Calculated properties

When LaNi8 (R-3m) is calculated with r2SCAN meta-GGA, the D_calc is 8.43 g/cm3, the signed distance to the hull of all other phases (positive above) is 108 meV/atom, the cohesive energy per atom is 4.62 eV/atom and the DOS(E_F) is 0.90 per eV per atom.
We ran r2SCAN meta-GGA on Ba8CeSnIr4O24 (R-3m) and found that its rigidity modulus is 56 GPa and its Young's modulus is 143 GPa.
When MoReC (P63mc) is calculated with r2SCAN meta-GGA, the heat of formation is 0.01 eV/atom.
We ran r2SCAN meta-GGA on Ni2GaAl3O8 (C2221) and found that its net magnetization is 0.00 Bohr magnetons per atom.
We ran r2SCAN+U on TiIrF5 (P4/m) and found that its D_calc is 4.42 g/cm3, its signed distance to the hull of all other phases (positive above) is 107 meV/atom and its DOS(E_F) is 0.08 per eV per atom.
When CuGe3 (Cmce) is calculated with r2SCAN meta-GGA, the heat of formation is 0.32 eV/atom.
We ran r2SCAN+U on Sr2CrF6 (P4/mbm) and found that its heat of formation is -3.60 eV/atom.
When GaSnSb (P63mc) (start: HSE06) is calculated with G₀W₀@HSE06 with spin-orbit coupling, the G0W0 class margin is 0.18 eV, the E_inv (G0W0, negative for inverted bands) is -0.18 eV and the lasting inversion energy from one-shot GW is -0.18 eV.
When w-BN (P63mc) is calculated with r2SCAN meta-GGA, the bulk modulus B_0 is 392 GPa. Measurements on it find a bulk modulus of 400 GPa (wurtzite, 300 K).
When ScAlNb2Te6 (R-3) is calculated with a learned potential, on a structure that the potential relaxed and DFT didn't, the equilibrium volume V_0 from ML force field relaxation only (no DFT relaxation) is 26.40 Å³/atom, the MLIP formation energy (MLIP-relaxed structure, no DFT relaxation) is -0.635 eV/atom and the ML-potential decomposition energy (negative if stable, structure relaxed by the potential and not by DFT) is 158 meV/atom.
We ran r2SCAN+rVV10 on the BaCaAu2As2 (010) surface (Pnnm) (remark: perhaps lowered by a distortion) and found that its surface formation energy is 0.78 J m-2.
When ZnInPTe (R3m) is calculated with r2SCAN+rVV10, the V/N is 26.7 Å³/atom.